DFT results

With RPBE, we obtain for CoAl (Pm-3m, no. 221) (tensile axis ∥ [111], all other σij = 0) a true tensile stress (at 1% tensile strain) of 3.07 GPa, a true tensile stress (at 2.5% tensile strain) of 7.14 GPa, a true tensile stress (at 5% tensile strain) of 12.7 GPa, a true tensile stress (at 7.5% tensile strain) of 17.0 GPa, a true tensile stress (at 10% tensile strain) of 20.1 GPa and a true tensile stress (at 12.5% tensile strain) of 22.5 GPa.
Calculations on a pair of neutral Zr and Ba atoms in vacuum (lowest-lying state found, unrestricted orbitals) with scalar-relativistic Hartree-Fock (remark: unlike r2SCAN's) yield a net number of unpaired spins (0.45 Å apart) of 4, a net number of unpaired spins (2 Å apart) of 6 and a net number of unpaired spins (2.4 Å apart) of 4.
With ωB97M-V without VV10//ωB97X-D3(BJ), we obtain for gaseous Zr(OMe)3(SMe) (name: (methanethiolato)trimethoxozirconium) (remark: not checked against measurements) a mean static electronic polarizability of 19.5 Å³.
Calculations on V_Si near the interface of Si0.75Ge0.25 grown pseudomorphically on Si(001) (Δz = 2.0 Å into Si from interface 1, site with coordination 4 (all Si)) with HSE06 (remark: one site in one model) yield a net spin moment (charge state +1) of 1 μB, a shortest distance across the vacancy, Si-Si (charge state +1) of 2.96 Å and a largest Hirshfeld spin of one atom, on Si (charge state +1) of 0.44 μB.
Calculations on the gas-phase dissociation MoCl2(CO)3⁺ → MoCl2(CO)2⁺ + CO with ωB97M-V//ωB97X-D3(BJ) (remark: not checked against measurements; far from the other functionals) yield a dissociation energy at 0 K of 1.05 eV.
With LAK on r2SCAN geometries, we obtain for a Zn atom (neighbours O at 1.89, 1.95 and 1.99 Å; H at 1.75 Å; nearest metal Ga at 2.97 Å; 1.75 Å from the defect) at an O vacancy holding one H (charge +1; as H on metal; the missing O was bonded to 1 In and 2 Zn; nearest metals Zn at 2.0 Å, In at 2.1 Å, Zn at 2.3 Å, Ga at 2.8 Å and Ga at 3.0 Å) in amorphous InGaZnO4 (remark: such values missed their lab check; a learned potential made the glass) a quadrupole coupling C_Q of ⁶⁷Zn of 22.0 MHz and a field-gradient asymmetry η of 0.53.
Calculations on the reaction [C5H12O2Si]H* + RuO4 → [C5H12O2Si]ORuO2(OH)* at a full inhibitor layer of trimethoxy(propyl)silane (bound by Si(nPr)(OMe)3 + H* → SiC5H13O2* + CH4O; 2.8 per nm²), less one molecule per cell, on a-SiO2 slab with 4.1 surface OH per nm² (cell footprint 1.45 nm², gas pressure set to 10 Pa) with transition-state theory on rev-vdW-DF2//r2SCAN+rVV10 (remark: not checked against measurements; one patch of a glass that a learned potential made; the slab has a lower form; with estimated vibrations) yield a Arrhenius activation energy of the reaction from the adsorbed state (250 °C) of 0.78 eV, a log10 of the rate constant of the reaction from the adsorbed state in s⁻¹ (250 °C) of 3.8, a log10 of the reverse rate constant in s⁻¹ (250 °C) of -3.5 and a log10 of the reaction probability per collision (250 °C) of -7.5.
Calculations on the reaction Hf(NMe2)4 → HfC8H24N4(H)* (in which the surface's O-H bond parts, with what it took from the surface in brackets; Hf(NMe2)4 = tetrakis(dimethylamido)hafnium) at a full inhibitor layer of trichloro(propyl)silane (bound by Si(nPr)Cl3 + H* → SiC3H7Cl2* + HCl; 2.5 per nm²) on a-HfO2 slab with 6.7 surface OH per nm² (1.19 nm² periodic slab model) with r2SCAN+rVV10 (remark: one patch of a glass that a learned potential made) yield a reacting N-H distance at the transition state of 1.38 Å and a reacting O-H distance at the transition state of 1.17 Å.
With B2GP-PLYP-D3(BJ)//ωB97X-D3(BJ), we obtain for gas-phase NbF5(PH3) fragmentation yielding NbF5 and PH3 (remark: not checked against measurements) a bond dissociation energy at 0 K of 0.58 eV.
With HSE06, we obtain for Si_i migration in alpha-Al2O3 (path: the lowest for long-range travel within one plane, charge 0) (remark: not checked against measurements) a migration barrier of 2.15 eV, a migration volume (positive if pressure raises the barrier) of -4.3 Å³, a slope of the migration barrier with tensile biaxial strain in the (001) plane of -201 meV/%, a slope of the migration barrier with tensile strain under uniaxial stress along [100] (minimum over orientations) of -159 meV/% and a slope of the migration barrier with tensile strain under uniaxial stress along [100] (maximum over orientations) of 30 meV/%.
With ωB97M-V/C-PCM//B3LYP-D4, we obtain for the aqueous reaction in which the HO2⁻ anion oxidizes the silicon–tin bond of the SiGeSn model cluster SiF3-SnH3 (with 3 extra water molecules treated explicitly, 1 mol L⁻¹ etchant, oxidation via a multistep mechanism) (remark: this method missed its lab check) a Gibbs energy of the fourth intermediate relative to the separated reactants (with the bond broken and a new group on the center, 25 °C) of -50.5 kJ/mol, a Gibbs energy of the fifth transition state relative to the separated reactants (H transfer, 25 °C) of -47.3 kJ/mol, a Gibbs energy of the fifth intermediate relative to the separated reactants (with the bond broken and a new group on the center, 25 °C) of -57.8 kJ/mol, a Gibbs energy of the sixth transition state relative to the separated reactants (Si-Sn forms, 25 °C) of -36.2 kJ/mol, a Gibbs energy of the sixth intermediate relative to the separated reactants (adduct, 25 °C) of -57.1 kJ/mol and a Gibbs energy of the seventh transition state relative to the separated reactants (Si-O breaks, 25 °C) of -55.8 kJ/mol.
Calculations on the reaction SiMe3Cl → SiC3H9* + Cl* (SiMe3Cl = chlorotrimethylsilane) on bare TiN(100) (1.16 nm² cell, gas at 10 Pa) with transition-state theory on rev-vdW-DF2//r2SCAN+rVV10 (remark: this method missed its lab check on sticking probabilities; its electronic state is in doubt; with estimated vibrations) yield a log10 of the net rate per site in s⁻¹, ignoring competing reactions (150 °C) of -6.5, a log10 of the net rate per site in s⁻¹, ignoring competing reactions (250 °C) of -5.3, a log10 of the net rate per site in s⁻¹, ignoring competing reactions (350 °C) of -4.6 and a log10 of the net rate per site in s⁻¹, ignoring competing reactions (450 °C) of -4.8.